First-principles data

When AgBi₃S₅ [C2/m] is calculated with r²SCAN, the elastic constant (C11) is 56.0 GPa, the elastic constant (C12) is 29.4 GPa, the elastic constant (C13) is 37.9 GPa, the elastic constant (C22) is 88.0 GPa, the elastic constant (C23) is 27.1 GPa and the elastic constant (C33) is 77.9 GPa.